Calculated properties

layered hexagonal (held flat) Al0.75Sc0.25N with Ca on 8.33% of the cation sites and Zr on 8.33% of the cation sites, stress-free, one quasi-random Al28Sc12Zr4Ca4N48 cell
functional: r²SCAN+rVV10
remark: not checked against measurements
a lattice parameter: 3.492 angstrom
lattice parameter c: 4.377 angstrom

Ge (Fd-3m) with Zn on 0.781% of the Ge sites (3.4×10²⁰ cm⁻³), periodic array of neutral dopants, at the undoped r2SCAN lattice, no spin-orbit coupling, conduction band edge taken at L
functional: DFT (r2SCAN)
remark: the same calculation in HSE06 missed its lab check; the band edge that is followed isn't the host's outermost in this method
calculated change in E_g with doping (host-like valence edge to host-like conduction edge): -0.086 eV

reaction Rh(EtCp)(chd)* → Rh(EtCp)* + chd* on Rh(211) precovered with 7.9 NH per nm², 1.78 nm² cell, chd: 1,3-cyclohexadiene
functional: RPBE//rev-vdW-DF2
remark: any barrier to entering the layer is left out
apparent activation energy relative to the gas-phase reactant: 3.58 eV

w-AlN, substitutional Au on the Al site (Au_Al), charge -2, atom: N with 3 Al at 1.82 Å and 1 Au at 2.21 Å, 2.2 Å from the defect
functional: PBEsol ΔSCF on r²SCAN geometries
remark: such values missed their lab check
binding-energy shift of the N 1s photoemission peak from its position in the defect-free material: -1.46 eV

monoclinic Al7BN8 (#8), substitutional Mn on the B site (Mn_B), ordered alloy
functional: DD-RSH-CAM
remark: this method missed its lab check on levels
spectral width of the emission at T = 300 K (e⁻ capture, initial q = 0): 0.67 eV

amorphous gallium-zinc oxide (1:1 Ga:Zn), O atom (bonded to 2 Ga and 1 Zn; 2.85 Å from the defect) at an O vacancy holding one H (charge -1; as H on metal; the missing O was bonded to 2 Ga and 1 Zn; nearest metals Ga at 1.9 Å, Zn at 2.1 Å, Ga at 2.6 Å, Zn at 3.0 Å and Zn at 3.1 Å)
functional: DFT (r2SCAN)
remark: such values missed their lab check; a learned potential made the glass; metals trap two of the electrons
NQCC C_Q for ¹⁷O: 4.48 MHz
electric-field-gradient (EFG) asymmetry η: 0.25

gaseous SiCl3(NHMe), name: trichloro(methylamino)silane
functional: G0W0@ωB97X-D3(BJ)//ωB97X-D3(BJ)
E_B of occupied level 7 (numbered from the HOMO, degenerate levels grouped): 14.5 eV
E_B of occupied level 8 (numbered from the HOMO, degenerate levels grouped): 15.6 eV
E_B of occupied level 9 (numbered from the HOMO, degenerate levels grouped): 16.8 eV
E_B of occupied level 10 (numbered from the HOMO, degenerate levels grouped): 18.4 eV

bare Si(111), with adatoms and rest atoms (2×2), surface Si atom (bonded to H and 3 Si; 1.3 Å below the adsorbate-free surface's top heavy atom) beside reacted acetylacetone (enol) (split into C5H7O2 (on Si) and H (on Si)), coverage 0.65 per nm²
functional: PBEsol ΔSCF on r²SCAN+rVV10 geometries
remark: the real surface's full reconstruction is left out; other products may be lower
Si 2p3/2 binding energy (referenced to the vacuum level of the adsorbate-free surface, calibrated to one measured line): 104.20 eV
Si 2p3/2 relative binding energy (substrate line set to zero): -0.03 eV

HfS2, P-3m1 phase, with 4.17% of Hf replaced by V (6.2 × 10^20 cm^-3), bulk layered structure, periodically repeated neutral impurities, r2SCAN+rVV10 lattice of the pure host, spin-orbit coupling not included
functional: r²SCAN on r²SCAN+rVV10 geometries
remark: not checked against measurements
calculated average energy of the lowest majority-spin dopant band in the gap above the VB edge: 0.12 eV
calculated bottom of the lowest in-gap impurity band (majority spin) above the VBM: 0.05 eV
calculated top of the lowest impurity band in the majority-spin channel in the band gap, measured from the valence band maximum: 0.19 eV
filling fraction of the lowest in-gap impurity band in the majority spin channel: 50 %
V weight of the lowest majority-spin impurity band in the band gap: 70 %
share on V's neighbours of the lowest majority-spin impurity band in the gap: 14 %

an O vacancy in amorphous In-Ga-Sn-Zn oxide (In:Ga:Sn:Zn = 2:1:1:2), mean over sites
functional: HSE06 (relaxed in HSE06)
remark: a learned potential made the glass; probably too shallow; leaves out levels buried in the valence band, so may be too shallow; some of its traps are shallow in r2SCAN, and may ionise in a larger cell
ε_def − E_CBM (occupied Kohn-Sham level), q = 0: -1.22 eV

α-Al2O3(1-102) (initially bare) at a coverage of 1.6 HF/nm², lateral cell area of 1.22 nm²
functional: r²SCAN+rVV10
vacuum level shift relative to the unmodified surface, referenced to the electrostatic potential deep in the slab: 0.58 eV

Pd substituting for Cu at the Σ5 (310)[001] symmetric tilt grain boundary in θ-CuAl2, one solute atom per 0.91 nm²
functional: RPBE
remark: not checked against measurements
E_seg at the most stable segregation site, relative to a substitutional site in bulk CuAl2 (negative if bound): -0.05 eV